Relaxed structures from a DFT study of the etch step *Al + *NH + HF(g) + HF(g) → *Al-F + *NH-H + HF(g) (HF splitting its H-F bond over Al and NH, with a second HF as the proton's relay) on AlN(10-10), with one NH2 on each top Al and one H on each top N

They can include metastable forms, forms that only their symmetry keeps from distorting, and reference structures, such as a clean host or a free molecule. Many lattices were held, and may come from another functional. Learned potentials proposed many of the starting structures, and made any amorphous part.

A slab (48 Al, 2 F, 38 H and 60 N atoms), relaxed in r2SCAN+rVV10 with the first 72 atoms held:
148
Lattice="10.556 0 0 -4.6852 8.7729 0 0 0 27.5" pbc="T T F"
H 1.182 0.505 6
H 3.919 1.971 6
H 6.657 3.428 6
H -1.161 4.895 6
H 1.577 6.352 6
H 4.315 7.818 6
H 2.739 0.37 6.476
H 5.476 1.83 6.475
H 8.215 3.294 6.476
H 0.396 4.754 6.476
H 3.135 6.218 6.476
H 5.872 7.679 6.476
N 1.778 0.233 6.77
N 4.515 1.695 6.77
N 7.253 3.156 6.77
N -0.566 4.62 6.77
N 2.173 6.081 6.771
N 4.91 7.544 6.77
H 8.093 1.277 7.665
H 0.274 2.738 7.665
H 3.012 4.201 7.665
H 5.75 5.662 7.665
H -2.068 7.125 7.665
H 0.67 8.586 7.665
Al 1.391 0.721 8.49
Al 4.128 2.183 8.49
Al 6.866 3.645 8.49
Al -0.952 5.107 8.49
Al 1.786 6.569 8.49
Al 4.524 8.031 8.49
N 8.298 0.921 8.607
N 0.48 2.384 8.607
N 3.218 3.846 8.607
N 5.956 5.308 8.607
N -1.863 6.77 8.607
N 0.875 8.232 8.607
N 3.023 0.95 9.423
N 5.761 2.412 9.423
N -2.057 3.875 9.423
N 0.681 5.337 9.423
N 3.418 6.799 9.423
N -4.4 8.261 9.423
Al 6.633 0.752 9.457
Al 9.371 2.214 9.457
Al 1.553 3.676 9.457
Al 4.29 5.138 9.457
Al 7.028 6.6 9.457
Al -0.79 8.062 9.457
Al 0.003 0.001 11.213
N 6.924 0.212 11.232
Al 2.741 1.463 11.213
N -0.894 1.674 11.232
Al 5.479 2.925 11.213
N 1.843 3.136 11.232
Al -2.339 4.387 11.213
N 4.581 4.598 11.232
Al 0.398 5.849 11.213
N -3.237 6.06 11.232
Al 3.136 7.311 11.213
N -0.499 7.522 11.232
Al 5.278 0.001 12.131
N 1.648 0.213 12.116
Al 8.016 1.463 12.131
N 4.386 1.676 12.116
Al 0.198 2.925 12.131
N 7.124 3.138 12.116
Al 2.936 4.387 12.131
N -0.694 4.6 12.116
Al 5.673 5.849 12.131
N 2.043 6.062 12.116
Al -2.145 7.311 12.131
N 4.781 7.524 12.116
Al 1.37 0.732 13.907
N 8.296 0.943 13.921
Al 4.104 2.191 13.905
N 0.477 2.405 13.92
Al 6.846 3.655 13.902
N 3.213 3.866 13.918
Al -0.97 5.12 13.904
N 5.952 5.331 13.916
Al 1.765 6.58 13.903
N -1.863 6.795 13.917
Al 4.503 8.042 13.906
N 0.872 8.254 13.918
Al 6.648 0.727 14.815
N 3.011 0.943 14.809
Al -1.163 2.19 14.82
N 5.755 2.4 14.795
Al 1.569 3.654 14.823
N -2.059 3.861 14.795
Al 4.303 5.119 14.814
N 0.677 5.33 14.801
Al -3.512 6.586 14.813
N 3.409 6.793 14.801
Al -0.772 8.047 14.823
N -4.411 8.259 14.81
Al 10.544 0.008 16.597
N 6.942 0.21 16.613
Al 2.724 1.48 16.593
N -0.891 1.675 16.627
Al 5.448 2.945 16.565
N 1.834 3.136 16.614
Al -2.351 4.422 16.559
N 4.578 4.602 16.596
Al 0.39 5.878 16.574
N -3.224 6.071 16.589
Al 3.133 7.319 16.582
N -0.476 7.537 16.607
N 1.654 0.189 17.435
N 4.399 1.644 17.415
N 7.121 3.135 17.401
N -0.69 4.597 17.409
N 2.056 6.032 17.43
N 4.788 7.491 17.427
Al 8.005 1.481 17.475
Al 0.202 2.933 17.547
Al 2.957 4.353 17.544
Al 5.702 5.822 17.521
Al -2.115 7.291 17.532
Al 0.62 8.768 17.557
H 4.183 2.071 18.336
H 6.878 3.513 18.332
H -0.93 4.958 18.346
H 1.481 0.391 18.427
H 1.877 6.335 18.393
H 4.63 7.668 18.436
N 3.315 3.756 19.215
N 6.058 5.276 19.227
N -1.753 6.778 19.244
N 0.221 2.628 19.349
N 0.997 8.411 19.299
N 8.251 1.308 19.369
H 7.011 5.467 19.529
H 9.074 1.923 19.594
H -0.808 6.981 19.56
H 8.482 0.362 19.749
H 4.129 4.079 19.723
H 1.851 8.047 19.702
H 0.604 1.814 19.821
H 7.423 1.622 19.87
H 2.594 3.468 19.862
H 5.458 5.669 19.948
H 0.313 3.424 19.97
H -2.387 7.112 19.964
H 0.376 8.668 20.054
F 4.317 7.675 20.185
F -4.099 8.553 20.208
H 5.507 8.121 20.264

A slab (48 Al, 2 F, 38 H and 60 N atoms), relaxed in r2SCAN+rVV10 with the first 72 atoms held:
148
Lattice="10.556 0 0 -4.6852 8.7729 0 0 0 27.5" pbc="T T F"
H 1.182 0.505 6
H 3.919 1.971 6
H 6.657 3.428 6
H -1.161 4.895 6
H 1.577 6.352 6
H 4.315 7.818 6
H 2.739 0.37 6.476
H 5.476 1.83 6.475
H 8.215 3.294 6.476
H 0.396 4.754 6.476
H 3.135 6.218 6.476
H 5.872 7.679 6.476
N 1.778 0.233 6.77
N 4.515 1.695 6.77
N 7.253 3.156 6.77
N -0.566 4.62 6.77
N 2.173 6.081 6.771
N 4.91 7.544 6.77
H 8.093 1.277 7.665
H 0.274 2.738 7.665
H 3.012 4.201 7.665
H 5.75 5.662 7.665
H -2.068 7.125 7.665
H 0.67 8.586 7.665
Al 1.391 0.721 8.49
Al 4.128 2.183 8.49
Al 6.866 3.645 8.49
Al -0.952 5.107 8.49
Al 1.786 6.569 8.49
Al 4.524 8.031 8.49
N 8.298 0.921 8.607
N 0.48 2.384 8.607
N 3.218 3.846 8.607
N 5.956 5.308 8.607
N -1.863 6.77 8.607
N 0.875 8.232 8.607
N 3.023 0.95 9.423
N 5.761 2.412 9.423
N -2.057 3.875 9.423
N 0.681 5.337 9.423
N 3.418 6.799 9.423
N -4.4 8.261 9.423
Al 6.633 0.752 9.457
Al 9.371 2.214 9.457
Al 1.553 3.676 9.457
Al 4.29 5.138 9.457
Al 7.028 6.6 9.457
Al -0.79 8.062 9.457
Al 0.003 0.001 11.213
N 6.924 0.212 11.232
Al 2.741 1.463 11.213
N -0.894 1.674 11.232
Al 5.479 2.925 11.213
N 1.843 3.136 11.232
Al -2.339 4.387 11.213
N 4.581 4.598 11.232
Al 0.398 5.849 11.213
N -3.237 6.06 11.232
Al 3.136 7.311 11.213
N -0.499 7.522 11.232
Al 5.278 0.001 12.131
N 1.648 0.213 12.116
Al 8.016 1.463 12.131
N 4.386 1.676 12.116
Al 0.198 2.925 12.131
N 7.124 3.138 12.116
Al 2.936 4.387 12.131
N -0.694 4.6 12.116
Al 5.673 5.849 12.131
N 2.043 6.062 12.116
Al -2.145 7.311 12.131
N 4.781 7.524 12.116
Al 1.373 0.727 13.905
N 8.294 0.939 13.918
Al 4.105 2.198 13.9
N 0.481 2.403 13.914
Al 6.845 3.66 13.899
N 3.215 3.874 13.922
Al -0.972 5.124 13.9
N 5.953 5.333 13.923
Al 1.762 6.584 13.9
N -1.87 6.793 13.925
Al 4.507 8.038 13.906
N 0.863 8.254 13.922
Al 6.64 0.732 14.806
N 3.016 0.945 14.796
Al -1.162 2.191 14.802
N 5.752 2.407 14.792
Al 1.566 3.661 14.816
N -2.058 3.862 14.783
Al 4.312 5.124 14.836
N 0.674 5.339 14.797
Al -3.507 6.57 14.85
N 3.407 6.794 14.799
Al -0.785 8.04 14.842
N -4.403 8.246 14.809
N 6.924 0.209 16.606
Al 2.733 1.495 16.561
N -0.88 1.649 16.594
Al 5.461 2.982 16.557
N 1.831 3.135 16.6
Al -2.349 4.422 16.551
N 4.582 4.631 16.627
Al 0.355 5.887 16.568
N -3.231 6.059 16.638
Al 3.112 7.321 16.564
N -0.517 7.544 16.64
Al -4.677 8.767 16.582
N 1.676 0.227 17.433
Al 8.026 1.476 17.427
N 4.396 1.685 17.41
N 7.149 3.109 17.369
N -0.68 4.565 17.379
N 2.034 6.048 17.422
N 4.751 7.504 17.431
Al 5.273 0.019 17.52
Al 0.187 2.912 17.523
Al 2.94 4.363 17.521
Al 5.735 5.846 17.696
Al -2.184 7.272 17.701
H 4.184 2.075 18.341
H 6.905 3.533 18.29
H -0.9 4.985 18.305
H 1.497 0.573 18.379
H 1.867 6.295 18.398
H 4.608 7.815 18.393
F 6.759 7.071 18.979
N 3.031 3.743 19.242
N 5.769 4.807 19.221
N -1.361 6.671 19.24
N 8.111 1.199 19.343
N 0.193 2.533 19.308
N 0.978 8.672 19.34
H 5.103 4.07 19.414
H 2.222 3.197 19.531
H -0.418 6.937 19.479
H 7.142 0.869 19.594
H 8.8 0.557 19.744
H 0.255 1.655 19.806
H 8.332 2.1 19.764
H 1.396 7.859 19.781
H 4.895 0.17 19.947
H 6.114 7.833 19.892
H 0.19 3.283 19.986
H 3.314 4.326 20.019
H 6.12 5.177 20.093
H -1.896 6.574 20.092
F 5.568 8.433 20.471

A slab (48 Al, 1 F, 37 H and 60 N atoms), relaxed in r2SCAN+rVV10 with the first 72 atoms held:
146
Lattice="10.556 0 0 -4.6852 8.7729 0 0 0 27.5" pbc="T T F"
H 1.182 0.505 6
H 3.919 1.971 6
H 6.657 3.428 6
H -1.161 4.895 6
H 1.577 6.352 6
H 4.315 7.818 6
H 2.739 0.37 6.476
H 5.476 1.83 6.475
H 8.215 3.294 6.476
H 0.396 4.754 6.476
H 3.135 6.218 6.476
H 5.872 7.679 6.476
N 1.778 0.233 6.77
N 4.515 1.695 6.77
N 7.253 3.156 6.77
N -0.566 4.62 6.77
N 2.173 6.081 6.771
N 4.91 7.544 6.77
H 8.093 1.277 7.665
H 0.274 2.738 7.665
H 3.012 4.201 7.665
H 5.75 5.662 7.665
H -2.068 7.125 7.665
H 0.67 8.586 7.665
Al 1.391 0.721 8.49
Al 4.128 2.183 8.49
Al 6.866 3.645 8.49
Al -0.952 5.107 8.49
Al 1.786 6.569 8.49
Al 4.524 8.031 8.49
N 8.298 0.921 8.607
N 0.48 2.384 8.607
N 3.218 3.846 8.607
N 5.956 5.308 8.607
N -1.863 6.77 8.607
N 0.875 8.232 8.607
N 3.023 0.95 9.423
N 5.761 2.412 9.423
N -2.057 3.875 9.423
N 0.681 5.337 9.423
N 3.418 6.799 9.423
N -4.4 8.261 9.423
Al 6.633 0.752 9.457
Al 9.371 2.214 9.457
Al 1.553 3.676 9.457
Al 4.29 5.138 9.457
Al 7.028 6.6 9.457
Al -0.79 8.062 9.457
Al 0.003 0.001 11.213
N 6.924 0.212 11.232
Al 2.741 1.463 11.213
N -0.894 1.674 11.232
Al 5.479 2.925 11.213
N 1.843 3.136 11.232
Al -2.339 4.387 11.213
N 4.581 4.598 11.232
Al 0.398 5.849 11.213
N -3.237 6.06 11.232
Al 3.136 7.311 11.213
N -0.499 7.522 11.232
Al 5.278 0.001 12.131
N 1.648 0.213 12.116
Al 8.016 1.463 12.131
N 4.386 1.676 12.116
Al 0.198 2.925 12.131
N 7.124 3.138 12.116
Al 2.936 4.387 12.131
N -0.694 4.6 12.116
Al 5.673 5.849 12.131
N 2.043 6.062 12.116
Al -2.145 7.311 12.131
N 4.781 7.524 12.116
Al 1.372 0.724 13.906
N 8.285 0.946 13.926
Al 4.111 2.19 13.903
N 0.471 2.395 13.915
Al 6.849 3.661 13.903
N 3.219 3.867 13.917
Al -0.978 5.123 13.897
N 5.961 5.338 13.923
Al 1.763 6.586 13.899
N -1.868 6.795 13.922
Al 4.503 8.05 13.901
N 0.868 8.255 13.921
Al 6.633 0.727 14.844
N 3.022 0.938 14.802
Al 9.38 2.196 14.821
N 5.755 2.412 14.8
Al 1.563 3.647 14.792
N -2.066 3.875 14.806
Al 4.312 5.13 14.799
N 0.676 5.317 14.774
N 3.413 6.8 14.793
Al -0.77 8.032 14.845
N 6.146 8.253 14.805
Al -3.5 6.587 14.852
Al 0.37 5.87 16.539
Al 10.531 0.011 16.573
N 6.885 0.229 16.641
Al 2.743 1.458 16.573
N 9.661 1.671 16.612
Al 5.479 2.954 16.562
N 1.852 3.115 16.584
Al -2.337 4.453 16.577
N 4.587 4.606 16.596
Al 3.092 7.362 16.559
N -0.495 7.505 16.616
N -3.23 6.096 16.656
N 1.617 0.207 17.423
N 4.413 1.704 17.431
N 7.139 3.148 17.409
Al 2.916 4.401 17.393
N -0.655 4.557 17.404
N 2.047 6.029 17.351
N 4.763 7.506 17.438
Al 8.013 1.45 17.515
Al 0.216 2.9 17.519
Al 5.676 5.85 17.525
Al -2.051 7.359 17.734
Al 0.511 8.708 17.734
H -0.898 4.988 18.32
H 1.816 6.473 18.269
H 1.518 0.554 18.378
H 4.202 1.964 18.395
H 7.028 3.401 18.391
H 4.562 7.905 18.365
F -1.019 8.549 18.893
N 1.397 8.047 19.231
N 8.404 1.087 19.277
N 0.597 2.608 19.311
N 3.058 4.162 19.32
N 5.57 5.35 19.333
N -2.031 6.308 19.263
H 2.372 8.203 19.449
H -2.786 5.689 19.511
H 9.195 1.614 19.632
H 4.035 4.473 19.576
H 2.741 3.253 19.659
H 6.159 4.623 19.726
H 2.42 4.831 19.749
H 0.637 1.703 19.764
H 7.668 1.126 19.971
H 0.146 3.237 19.968
H 5.659 6.133 19.976
H -1.677 6.744 20.104
H 0.866 7.98 20.089

A slab (48 Al, 1 F, 37 H and 60 N atoms), relaxed in r2SCAN+rVV10 with the first 72 atoms held:
146
Lattice="10.556 0 0 -4.6852 8.7729 0 0 0 27.5" pbc="T T F"
H 1.182 0.505 6
H 3.919 1.971 6
H 6.657 3.428 6
H -1.161 4.895 6
H 1.577 6.352 6
H 4.315 7.818 6
H 2.739 0.37 6.476
H 5.476 1.83 6.475
H 8.215 3.294 6.476
H 0.396 4.754 6.476
H 3.135 6.218 6.476
H 5.872 7.679 6.476
N 1.778 0.233 6.77
N 4.515 1.695 6.77
N 7.253 3.156 6.77
N -0.566 4.62 6.77
N 2.173 6.081 6.771
N 4.91 7.544 6.77
H 8.093 1.277 7.665
H 0.274 2.738 7.665
H 3.012 4.201 7.665
H 5.75 5.662 7.665
H -2.068 7.125 7.665
H 0.67 8.586 7.665
Al 1.391 0.721 8.49
Al 4.128 2.183 8.49
Al 6.866 3.645 8.49
Al -0.952 5.107 8.49
Al 1.786 6.569 8.49
Al 4.524 8.031 8.49
N 8.298 0.921 8.607
N 0.48 2.384 8.607
N 3.218 3.846 8.607
N 5.956 5.308 8.607
N -1.863 6.77 8.607
N 0.875 8.232 8.607
N 3.023 0.95 9.423
N 5.761 2.412 9.423
N -2.057 3.875 9.423
N 0.681 5.337 9.423
N 3.418 6.799 9.423
N -4.4 8.261 9.423
Al 6.633 0.752 9.457
Al 9.371 2.214 9.457
Al 1.553 3.676 9.457
Al 4.29 5.138 9.457
Al 7.028 6.6 9.457
Al -0.79 8.062 9.457
Al 0.003 0.001 11.213
N 6.924 0.212 11.232
Al 2.741 1.463 11.213
N -0.894 1.674 11.232
Al 5.479 2.925 11.213
N 1.843 3.136 11.232
Al -2.339 4.387 11.213
N 4.581 4.598 11.232
Al 0.398 5.849 11.213
N -3.237 6.06 11.232
Al 3.136 7.311 11.213
N -0.499 7.522 11.232
Al 5.278 0.001 12.131
N 1.648 0.213 12.116
Al 8.016 1.463 12.131
N 4.386 1.676 12.116
Al 0.198 2.925 12.131
N 7.124 3.138 12.116
Al 2.936 4.387 12.131
N -0.694 4.6 12.116
Al 5.673 5.849 12.131
N 2.043 6.062 12.116
Al -2.145 7.311 12.131
N 4.781 7.524 12.116
Al 1.371 0.726 13.903
N 8.285 0.946 13.926
Al 4.112 2.188 13.904
N 0.472 2.399 13.917
Al 6.847 3.662 13.901
N 3.219 3.865 13.918
Al -0.977 5.123 13.9
N 5.96 5.339 13.921
Al 1.763 6.585 13.899
N -1.868 6.794 13.922
Al 4.501 8.049 13.902
N 0.867 8.254 13.921
Al 6.634 0.725 14.844
N 3.02 0.936 14.801
Al 9.377 2.2 14.818
N 5.757 2.41 14.799
Al 1.566 3.648 14.797
N -2.07 3.876 14.803
Al 4.313 5.129 14.799
N 0.68 5.318 14.78
N 3.41 6.797 14.797
Al -0.77 8.029 14.845
N -4.41 8.258 14.8
Al -3.502 6.59 14.851
Al 0.379 5.87 16.546
Al 10.529 0.019 16.565
N 6.886 0.227 16.639
Al 2.739 1.454 16.569
N -0.894 1.681 16.611
Al 5.486 2.95 16.562
N 1.855 3.115 16.596
Al -2.351 4.459 16.572
N 4.597 4.601 16.592
Al 3.088 7.358 16.565
N -0.493 7.501 16.616
N -3.24 6.101 16.652
N 1.613 0.208 17.424
N 4.413 1.692 17.414
N 7.141 3.146 17.419
Al 2.947 4.388 17.407
N -0.669 4.569 17.387
N 2.058 6.012 17.381
N 4.76 7.524 17.414
Al 8.016 1.448 17.521
Al 0.203 2.925 17.501
Al 5.66 5.866 17.526
Al -2.054 7.353 17.735
Al 0.515 8.705 17.725
H -0.911 4.996 18.307
H 1.831 6.448 18.3
H 1.495 0.536 18.384
H 4.197 1.921 18.383
H 7.025 3.434 18.392
H 4.56 7.898 18.352
F -1.029 8.54 18.892
N 1.393 8.099 19.237
N 8.436 1.065 19.27
N 0.536 2.768 19.336
N 3.022 4.008 19.317
N 5.494 5.464 19.327
N -2.053 6.286 19.253
H -2.819 5.668 19.481
H 2.374 8.207 19.45
H 9.262 1.533 19.622
H 3.676 3.303 19.64
H 2.047 3.666 19.562
H 0.734 1.898 19.82
H 5.807 4.6 19.757
H 3.32 4.867 19.78
H -0.132 3.272 19.913
H 7.723 1.109 19.987
H 5.773 6.205 19.963
H -1.696 6.695 20.106
H 0.864 7.983 20.09

A slab (48 Al, 1 F, 37 H and 60 N atoms), relaxed in r2SCAN+rVV10 with the first 72 atoms held:
146
Lattice="10.556 0 0 -4.6852 8.7729 0 0 0 27.5" pbc="T T F"
H 1.182 0.505 6
H 3.919 1.971 6
H 6.657 3.428 6
H -1.161 4.895 6
H 1.577 6.352 6
H 4.315 7.818 6
H 2.739 0.37 6.476
H 5.476 1.83 6.475
H 8.215 3.294 6.476
H 0.396 4.754 6.476
H 3.135 6.218 6.476
H 5.872 7.679 6.476
N 1.778 0.233 6.77
N 4.515 1.695 6.77
N 7.253 3.156 6.77
N -0.566 4.62 6.77
N 2.173 6.081 6.771
N 4.91 7.544 6.77
H 8.093 1.277 7.665
H 0.274 2.738 7.665
H 3.012 4.201 7.665
H 5.75 5.662 7.665
H -2.068 7.125 7.665
H 0.67 8.586 7.665
Al 1.391 0.721 8.49
Al 4.128 2.183 8.49
Al 6.866 3.645 8.49
Al -0.952 5.107 8.49
Al 1.786 6.569 8.49
Al 4.524 8.031 8.49
N 8.298 0.921 8.607
N 0.48 2.384 8.607
N 3.218 3.846 8.607
N 5.956 5.308 8.607
N -1.863 6.77 8.607
N 0.875 8.232 8.607
N 3.023 0.95 9.423
N 5.761 2.412 9.423
N -2.057 3.875 9.423
N 0.681 5.337 9.423
N 3.418 6.799 9.423
N -4.4 8.261 9.423
Al 6.633 0.752 9.457
Al 9.371 2.214 9.457
Al 1.553 3.676 9.457
Al 4.29 5.138 9.457
Al 7.028 6.6 9.457
Al -0.79 8.062 9.457
Al 0.003 0.001 11.213
N 6.924 0.212 11.232
Al 2.741 1.463 11.213
N -0.894 1.674 11.232
Al 5.479 2.925 11.213
N 1.843 3.136 11.232
Al -2.339 4.387 11.213
N 4.581 4.598 11.232
Al 0.398 5.849 11.213
N -3.237 6.06 11.232
Al 3.136 7.311 11.213
N -0.499 7.522 11.232
Al 5.278 0.001 12.131
N 1.648 0.213 12.116
Al 8.016 1.463 12.131
N 4.386 1.676 12.116
Al 0.198 2.925 12.131
N 7.124 3.138 12.116
Al 2.936 4.387 12.131
N -0.694 4.6 12.116
Al 5.673 5.849 12.131
N 2.043 6.062 12.116
Al -2.145 7.311 12.131
N 4.781 7.524 12.116
Al 1.373 0.724 13.905
N 8.284 0.946 13.927
Al 4.112 2.189 13.904
N 0.471 2.396 13.916
Al 6.847 3.661 13.903
N 3.22 3.867 13.916
Al -0.978 5.122 13.899
N 5.962 5.339 13.924
Al 1.762 6.586 13.896
N -1.867 6.794 13.923
Al 4.502 8.049 13.901
N 0.867 8.256 13.921
Al 6.631 0.729 14.846
N 3.021 0.936 14.802
Al 9.377 2.197 14.819
N 5.753 2.413 14.802
Al 1.567 3.646 14.791
N -2.068 3.874 14.806
Al 4.313 5.133 14.798
N 0.679 5.316 14.773
N 3.408 6.8 14.791
Al -0.77 8.03 14.844
N -4.408 8.254 14.8
Al -3.498 6.586 14.855
Al 0.378 5.869 16.535
Al 10.527 0.016 16.564
N 6.879 0.234 16.643
Al 2.743 1.449 16.574
N 9.658 1.677 16.613
Al 5.483 2.954 16.569
N 1.86 3.113 16.588
Al -2.346 4.444 16.58
N 4.594 4.611 16.593
Al 3.083 7.367 16.556
N -0.492 7.5 16.614
N -3.226 6.094 16.661
N 1.614 0.196 17.422
N 4.409 1.698 17.433
N 7.135 3.15 17.428
Al 2.938 4.401 17.387
N -0.651 4.553 17.389
N 2.052 6.021 17.367
N 4.751 7.522 17.402
Al 8.007 1.458 17.53
Al 0.216 2.903 17.497
Al 5.674 5.869 17.528
Al -2.047 7.338 17.74
Al 0.509 8.706 17.73
H -0.854 4.996 18.304
H 1.817 6.47 18.282
H 4.573 7.893 18.345
H 1.509 0.527 18.382
H 4.195 1.945 18.4
H 6.93 3.463 18.382
F -1.043 8.525 18.896
N 1.392 8.055 19.232
N 8.42 1.067 19.283
N 0.621 2.655 19.315
N 3.029 4.037 19.309
N 5.663 5.385 19.324
N -2.008 6.279 19.265
H 2.362 8.247 19.447
H 2.232 3.354 19.497
H -2.478 5.411 19.478
H 9.241 1.546 19.631
H 3.939 3.747 19.667
H 0.685 1.742 19.751
H 2.781 4.885 19.816
H 4.812 5.692 19.788
H 6.394 5.876 19.832
H 0.055 3.221 19.942
H 7.696 1.175 19.984
H -1.594 6.651 20.109
H 0.861 8.003 20.091

A slab (48 Al, 1 F, 37 H and 60 N atoms), relaxed in r2SCAN+rVV10 with the first 72 atoms held:
146
Lattice="10.556 0 0 -4.6852 8.7729 0 0 0 27.5" pbc="T T F"
H 1.182 0.505 6
H 3.919 1.971 6
H 6.657 3.428 6
H -1.161 4.895 6
H 1.577 6.352 6
H 4.315 7.818 6
H 2.739 0.37 6.476
H 5.476 1.83 6.475
H 8.215 3.294 6.476
H 0.396 4.754 6.476
H 3.135 6.218 6.476
H 5.872 7.679 6.476
N 1.778 0.233 6.77
N 4.515 1.695 6.77
N 7.253 3.156 6.77
N -0.566 4.62 6.77
N 2.173 6.081 6.771
N 4.91 7.544 6.77
H 8.093 1.277 7.665
H 0.274 2.738 7.665
H 3.012 4.201 7.665
H 5.75 5.662 7.665
H -2.068 7.125 7.665
H 0.67 8.586 7.665
Al 1.391 0.721 8.49
Al 4.128 2.183 8.49
Al 6.866 3.645 8.49
Al -0.952 5.107 8.49
Al 1.786 6.569 8.49
Al 4.524 8.031 8.49
N 8.298 0.921 8.607
N 0.48 2.384 8.607
N 3.218 3.846 8.607
N 5.956 5.308 8.607
N -1.863 6.77 8.607
N 0.875 8.232 8.607
N 3.023 0.95 9.423
N 5.761 2.412 9.423
N -2.057 3.875 9.423
N 0.681 5.337 9.423
N 3.418 6.799 9.423
N -4.4 8.261 9.423
Al 6.633 0.752 9.457
Al 9.371 2.214 9.457
Al 1.553 3.676 9.457
Al 4.29 5.138 9.457
Al 7.028 6.6 9.457
Al -0.79 8.062 9.457
Al 0.003 0.001 11.213
N 6.924 0.212 11.232
Al 2.741 1.463 11.213
N -0.894 1.674 11.232
Al 5.479 2.925 11.213
N 1.843 3.136 11.232
Al -2.339 4.387 11.213
N 4.581 4.598 11.232
Al 0.398 5.849 11.213
N -3.237 6.06 11.232
Al 3.136 7.311 11.213
N -0.499 7.522 11.232
Al 5.278 0.001 12.131
N 1.648 0.213 12.116
Al 8.016 1.463 12.131
N 4.386 1.676 12.116
Al 0.198 2.925 12.131
N 7.124 3.138 12.116
Al 2.936 4.387 12.131
N -0.694 4.6 12.116
Al 5.673 5.849 12.131
N 2.043 6.062 12.116
Al -2.145 7.311 12.131
N 4.781 7.524 12.116
Al 1.377 0.726 13.906
N 8.293 0.938 13.916
Al 4.103 2.199 13.9
N 0.487 2.403 13.916
Al 6.844 3.661 13.898
N 3.217 3.877 13.926
Al -0.972 5.125 13.898
N 5.953 5.333 13.921
Al 1.761 6.581 13.903
N -1.868 6.794 13.922
Al 4.506 8.037 13.904
N 0.859 8.25 13.922
Al 6.634 0.732 14.797
N 3.019 0.946 14.804
Al -1.161 2.19 14.795
N 5.748 2.409 14.793
Al 1.57 3.662 14.819
N -2.054 3.858 14.774
Al 4.319 5.127 14.844
N 0.671 5.335 14.805
Al -3.506 6.569 14.845
N 3.408 6.793 14.8
N -4.404 8.246 14.803
Al -0.787 8.035 14.851
Al -2.344 4.417 16.539
N 6.917 0.208 16.59
Al 2.748 1.487 16.574
N -0.882 1.654 16.591
Al 5.459 2.987 16.558
N 1.851 3.135 16.611
N 4.592 4.641 16.641
Al 0.339 5.885 16.575
N -3.221 6.046 16.616
Al 3.11 7.324 16.563
Al -4.682 8.766 16.573
N -0.53 7.54 16.653
N 1.668 0.233 17.424
Al 8.004 1.478 17.398
N 4.41 1.68 17.434
N 7.147 3.112 17.351
N -0.682 4.543 17.4
N 2.024 6.052 17.411
N 4.742 7.515 17.433
Al 5.282 -0.001 17.531
Al 0.211 2.902 17.506
Al 2.95 4.383 17.515
Al 5.776 5.879 17.733
Al -2.232 7.257 17.734
H 6.908 3.553 18.268
H -0.898 4.993 18.316
H 1.442 0.503 18.382
H 4.194 2.066 18.364
H 1.866 6.293 18.389
H 4.655 7.841 18.398
F 6.762 7.062 18.892
N 5.834 4.777 19.232
N 8.244 1.277 19.323
N 0.235 2.437 19.319
N 3.042 3.859 19.279
N -1.357 6.648 19.254
N 1.074 8.591 19.321
H 5.168 4.048 19.451
H -0.444 7.002 19.501
H 9.253 1.444 19.557
H 7.795 0.434 19.684
H 2.17 3.506 19.654
H 1.376 7.717 19.739
H 0.985 1.911 19.753
H 7.721 2.038 19.756
H 0.036 3.212 19.946
H 5.101 0.217 19.985
H 3.432 4.499 19.96
H 6.189 5.18 20.089
H -1.917 6.588 20.095
